## MnRuGe (space group P63/mmc), on the lattice of MnCoGe
r²SCAN results
net magnetic moment: 1.2 μB per atom